Simulation summary

Crystal & Space group & Case & Theory & Result & lab value \\
\hline
In$_{4}$GaAs$_{4}$Sb & R3m, No. 160 & (11$\bar{2}$0) surface plane, 4.3 Å thick & PBEsol & electron affinity (EA) 3.7 eV & - \\
Ta2O5 & Cmmm & - & PBE & formation energy from the elements -2.8 eV/atom & Ta2O5 (phase not stated): formation enthalpy = -486 kcal/mol (298 K) \\
face-centered cubic Co & - & substitutional zinc, 1/27 substitution & PBEsol & density of states within about 0.4 eV of the Fermi energy 1.113 states/eV per atom; spin polarization P close to the Fermi level -58.63 %; total spin magnetic moment of the cell 40.62 μ_B; maximum site-projected spin moment 1.602 μ_B & - \\
4H-ZnS & P6$_{3}$mc, No. 186 & - & HSE06@PBE & computed smallest direct gap 3.449 eV & band gap = 3.85 eV (4H) \\